First-principles data

Crystal, System, Method, Remark, Change in tungsten 4f binding energy from its perfect-crystal value [eV]
2H-tungsten diselenide, "O_Se–H_i pair, 2H polytype, at the measured lattice, charge +1, atom: W with 1 O at 2.19 Å and 5 Se at 2.51 to 2.53 Å, 2.2 Å from the defect", PBEsol ΔSCF on r2SCAN geometries, "such values missed their lab check, which had only other elements", 0.66